We ran r²SCAN+U on MgCoP4O12 [C2/c] and found that its net magnetic moment μ is 0.0 μB per atom.